Calculated properties

With DFT (r2SCAN), we obtain for a (11-20) slab of magnesium phosphide (Mg3P2) (#164) (8.3 Å slab) a valence band maximum below the vacuum level of 4.50 eV.
Calculations on a (11-20) slab of As1 Cd2 Cl1 (#156) (9.0 Å slab) with DFT (PBE) yield a valence band maximum below the vacuum level of 5.15 eV.